Calculated properties

| Formula | Symmetry | Theory | Remark | Shear modulus (Hill average) [GPa] | Young's modulus (Hill average) [GPa] | Poisson's ratio (Hill average) | Longitudinal speed of sound in a polycrystal [km/s] | Transverse speed of sound in a polycrystal [km/s] | Elastic Debye temperature [K] |
|---|---|---|---|---|---|---|---|---|---|
| La6Al3Ga2Ge | C2 | PET-MAD-S 1.6 (machine-learned potential) | doubtful: the cell is unstable against strain in DFT | 19.80 | 52.55 | 0.327 | 3.726 | 1.890 | 207.4 |